Calculated properties

[r²SCAN] BeFeMnSi in #119: largest atomic moment = 2.38 μB, magnetisation = 0.72 T, size of the spin polarisation at Fermi level = 62 %, lead of parallel spins over the best other order = 31 meV per magnetic atom